First-principles data

Within r²SCAN-L, Ti6N (P-31m) is found to have a density of states within about 0.2 eV of the Fermi level of 0.785 states/eV per atom.